DFT results

At the r2SCAN+rVV10 with HSE06 band edges level, an Ir-for-Mo substitution in 2H-molybdenum diselenide (remark: a lower state may be missing) shows a zero phonon line (electron capture at charge +1) of 0.77 eV, a relaxation energy (electron capture at charge +1) of 0.08 eV and an emission width at 300 K (electron capture at charge +1) of 0.15 eV. According to DD-RSH-CAM, As on F's site in CaF2 [Fm-3m] (remark: a charge may not be stable) has a zero phonon line (hole capture at charge +2) of 6.71 eV, a relaxation energy (hole capture at charge +2) of 1.81 eV, a mean phonon energy (hole capture at charge +2) of 49 meV, a lower bound on the Huang Rhys factor (hole capture at charge +2) of 37.0, a classical barrier to nonradiative capture (hole capture at charge +2) of 3.33 eV and an emission peak if radiative (hole capture at charge +2) of 4.90 eV. According to r2SCAN with HSE06 band edges, K on Te's site in α-TeO2 [P41212] has a zero phonon line (electron capture at charge +1) of 2.58 eV, a relaxation energy (electron capture at charge +1) of 1.10 eV, a mean phonon energy (electron capture at charge +1) of 44 meV, a lower bound on the Huang Rhys factor (electron capture at charge +1) of 25.1, a classical barrier to nonradiative capture (electron capture at charge +1) of 0.50 eV and an emission width at 300 K (electron capture at charge +1) of 0.62 eV. According to DD-RSH-CAM, a Cr-for-Sb substitution in stibnite (antimony sulfide) (4c site, 5-fold coordinated by sulfur, average site–S distance 2.70 Å) (remark: this method missed its lab check on levels) has a zero phonon line (electron capture at charge 0) of 1.02 eV, a relaxation energy (electron capture at charge 0) of 0.66 eV, a mean phonon energy (electron capture at charge 0) of 33 meV, a lower bound on the Huang Rhys factor (electron capture at charge 0) of 19.8 and a classical barrier to nonradiative capture (electron capture at charge 0) of 0.05 eV. At the hybrid DFT (HSE06) level, a Pd-for-Al substitution in cubic ordered Ga0.75Al0.25P [P-43m] (ordered phase of the alloy) shows a zero phonon line (electron capture at charge 0) of 1.43 eV, a relaxation energy (electron capture at charge 0) of 0.21 eV, a mean phonon energy (electron capture at charge 0) of 29 meV, a lower bound on the Huang Rhys factor (electron capture at charge 0) of 7.3, a classical barrier to nonradiative capture (electron capture at charge 0) of 1.77 eV and an emission peak if radiative (electron capture at charge 0) of 1.22 eV. According to r2SCAN with HSE06 band edges, Rh on Hf's site in HfZrO4 [P21] (an ordered alloy) has a zero phonon line (electron capture at charge 0) of 3.64 eV, a relaxation energy (electron capture at charge 0) of 0.84 eV, a mean phonon energy (electron capture at charge 0) of 69 meV, a lower bound on the Huang Rhys factor (electron capture at charge 0) of 12.2, a classical barrier to nonradiative capture (electron capture at charge 0) of 2.33 eV and an emission width at 300 K (electron capture at charge 0) of 0.61 eV.